DFT results

Sb$_4$As$_2$Te$_3$S in Cm, #8
functional: HSE06+D3(BJ)
remark: doubtful: it includes the strain energy of another functional's geometry
energy of mixing from Sb2AsS2 and Sb2AsTe2 in the C2/m structure: 15.34 meV/atom